Simulation summary

Crystal  Symmetry  Method  Result
Hf1 Pd5 Pt6  P2/m  r2SCAN meta-GGA  resistivity times mean free path along worst axis 10.3 ×10⁻¹⁶ Ω m²
Ba1 P2 Ru1 Ti1  I4̄m2  r2SCAN meta-GGA  resistivity times mean free path along worst axis 66.8 ×10⁻¹⁶ Ω m²
Hf1 Nb1 Pd1 Zr1  P4mm  r2SCAN meta-GGA  resistivity times mean free path along worst axis 15.9 ×10⁻¹⁶ Ω m²
As4 Pd4 Ti2 Zr1  Pm  r2SCAN meta-GGA  resistivity times mean free path along worst axis 220 ×10⁻¹⁶ Ω m²
Ir1 Mo2 Nb3  Cmmm  r2SCAN meta-GGA  resistivity times mean free path along worst axis 16.3 ×10⁻¹⁶ Ω m²
Mg1 Sb1 Y1  I4/mmm  r2SCAN+rVV10  resistivity times mean free path along worst axis 95.9 ×10⁻¹⁶ Ω m²
S2 Sr1 Y1  R3̄m  r2SCAN meta-GGA  resistivity times mean free path along worst axis 22.8 ×10⁻¹⁶ Ω m²
Ca1 Cu1 In3  Pnma  r2SCAN meta-GGA  resistivity times mean free path along worst axis 61.9 ×10⁻¹⁶ Ω m²
Ag2 Ga1 Y8  C2/m  r2SCAN meta-GGA  resistivity times mean free path along worst axis 50.6 ×10⁻¹⁶ Ω m²; spin polarisation of current 22 %
Sc2MgNb  P4/mmm  r2SCAN meta-GGA  resistivity times mean free path along worst axis 15.5 ×10⁻¹⁶ Ω m²
Ge3 Nb4 W1  I4/mcm  r2SCAN meta-GGA  resistivity times mean free path along worst axis 21.0 ×10⁻¹⁶ Ω m²
Mo1 W5  Cmmm  r2SCAN meta-GGA  resistivity times mean free path along worst axis 9.75 ×10⁻¹⁶ Ω m²
Ba2 Pd4 Sb3 Sr1  P4̄m2  r2SCAN+rVV10  resistivity times mean free path along worst axis 51.7 ×10⁻¹⁶ Ω m²
Al2 La1 Pt2  P4/nmm  r2SCAN meta-GGA  resistivity times mean free path along worst axis 34.8 ×10⁻¹⁶ Ω m²
Ba1 Ge2 Pt2  Cmcm  r2SCAN meta-GGA  resistivity times mean free path along worst axis 39.8 ×10⁻¹⁶ Ω m²
Ga4 Mn3 Ni9  P4/mmm  r2SCAN meta-GGA  resistivity times mean free path along worst axis 12.8 ×10⁻¹⁶ Ω m²; spin polarisation of current 80 %
Ca2 Ce1 P4 Pa1  P2/m  r2SCAN meta-GGA  resistivity times mean free path along worst axis 176 ×10⁻¹⁶ Ω m²; spin polarisation of current 9 %
Ho7 Rh3  P6₃mc  r2SCAN meta-GGA  resistivity times mean free path along worst axis 77.1 ×10⁻¹⁶ Ω m²
Ir1 Nb1 P1  Pnma  r2SCAN meta-GGA  resistivity times mean free path along worst axis 80.7 ×10⁻¹⁶ Ω m²
Co2 Hf1 P2  I4/mmm  r2SCAN meta-GGA  resistivity times mean free path along worst axis 36.4 ×10⁻¹⁶ Ω m²
Cu4 Pd1 Pt5  P4/mmm  r2SCAN meta-GGA  resistivity times mean free path along worst axis 10.7 ×10⁻¹⁶ Ω m²; spin polarisation of current 7 %
Ba3 Cu2  P4/mbm  r2SCAN meta-GGA  resistivity times mean free path along worst axis 43.6 ×10⁻¹⁶ Ω m²
N2 Ta1 Zr3  Cmcm  r2SCAN meta-GGA  resistivity times mean free path along worst axis 24.8 ×10⁻¹⁶ Ω m²
Nb2Fe3Pt4  C2/m  r2SCAN meta-GGA  resistivity times mean free path along worst axis 20.9 ×10⁻¹⁶ Ω m²; spin polarisation of current -4 %
Hf1 Ta1 W1  Imma  r2SCAN meta-GGA  resistivity times mean free path along worst axis 10.9 ×10⁻¹⁶ Ω m²
Er1 Pd1 Zn1  P6̄2m  r2SCAN meta-GGA  resistivity times mean free path along worst axis 20.6 ×10⁻¹⁶ Ω m²
Eu2 Pt3 Si5  Ibam  r2SCAN meta-GGA  resistivity times mean free path along worst axis 33.6 ×10⁻¹⁶ Ω m²
B2 Ru5 Sn1 Y2  P4/mbm  r2SCAN meta-GGA  resistivity times mean free path along worst axis 20.4 ×10⁻¹⁶ Ω m²
Ag8Si  I4/mmm  r2SCAN meta-GGA  resistivity times mean free path along worst axis 14.6 ×10⁻¹⁶ Ω m²
Au4 Pd4 Ta1  I4/mmm  r2SCAN meta-GGA  resistivity times mean free path along worst axis 20.7 ×10⁻¹⁶ Ω m²
Ti2Pt2Au  P4/mbm  r2SCAN meta-GGA  resistivity times mean free path along worst axis 17.6 ×10⁻¹⁶ Ω m²
Mg4 Nb1 Pd5  P4/mmm  r2SCAN meta-GGA  resistivity times mean free path along worst axis 13.4 ×10⁻¹⁶ Ω m²